First-principles data

Ga4Na16GeTe12 (I23, no. 197) / r²SCAN / bulk modulus K 19 GPa
potassium nickel telluride (K2NiTe2) (Immm, no. 71) / r2SCAN+rVV10 / bulk modulus K 28 GPa